First-principles data

1. the reaction HCOOH* → CHOH* + O* on Mo(321) precovered with 1.2 PhEt per nm², 1.67 nm² cell, PhEt: ethylbenzene: rev-vdW-DF2 O-C bond length in the transition state (breaking bond) 1.78 Å, magnitude of the TS imaginary frequency with the slab atoms held fixed 294 cm^-1, net Bader charge of the adsorbate at the transition state -0.97 e, ZPE(TS) − ZPE(reactant state) -0.04 eV